DFT results

| Crystal | Functional | Remark | Result |
|---|---|---|---|
| Al0.4375Ga0.5625N/In0.1875Al0.3125Ga0.5N on GaN(0001) | HSE06 with spin–orbit coupling | - | electron barrier from the first layer into the second layer -0.643 eV; computed band gap of the first layer 4.00 eV; computed band gap of the second layer 3.08 eV |
| GaAs/In0.25Al0.25Ga0.5As, strained to GaAs (001) | HSE06 with spin–orbit coupling | - | electron barrier from the first layer into the second layer 0.0392 eV; hole barrier from the first layer into the second layer 0.0385 eV; computed band gap of the first layer 1.30 eV; computed band gap of the second layer 1.38 eV |
| ZnxCd1−xSe (x = 0.5)/InP, strained to InP (110) | HSE06 with spin–orbit coupling | this method failed a lab check: barrier for electrons | electron barrier from the first layer into the second layer 0.0604 eV |
| GaSb/In0.8125Ga0.1875As0.375Sb0.625, strained to In0.3125Ga0.6875Sb (001) | HSE06 with spin–orbit coupling | a layer has next to no gap | electron barrier from the first layer into the second layer -0.458 eV; hole barrier from the first layer into the second layer 0.182 eV; computed band gap of the first layer 0.296 eV; computed band gap of the second layer 0.0198 eV |
| InxGa1−xAs (x = 0.75)/In0.625Ga0.375As0.8125P0.1875, strained to In0.5Al0.5As (001) | HSE06 with spin–orbit coupling | - | electron barrier from the first layer into the second layer 0.143 eV; hole barrier from the first layer into the second layer 0.137 eV; computed band gap of the first layer 0.450 eV; computed band gap of the second layer 0.730 eV |
| InSb/InAs1−xSbx (x = 0.875), strained to InSb (001) | HSE06 with spin–orbit coupling | a layer has next to no gap | electron barrier from the first layer into the second layer -0.180 eV; hole barrier from the first layer into the second layer 0.00683 eV; computed band gap of the first layer 0.0771 eV; computed band gap of the second layer -0.0965 eV |
| β-AlxIn1−xGaO3 (x = 0.75)/β-(AlxGa1−x)2O3 (x = 0.25), strained to β-Al0.75In0.25GaO3 (010) | a dielectric-dependent hybrid with spin–orbit coupling | - | electron barrier from the first layer into the second layer -0.0474 eV; computed band gap of the first layer 5.55 eV; computed band gap of the second layer 5.45 eV |
| InxGa1−xAs (x = 0.3125)/AlxGa1−xAs (x = 0.125), strained to GaAs (001) | HSE06 with spin–orbit coupling | - | electron barrier from the first layer into the second layer 0.362 eV; hole barrier from the first layer into the second layer 0.199 eV; computed band gap of the first layer 0.878 eV; computed band gap of the second layer 1.44 eV |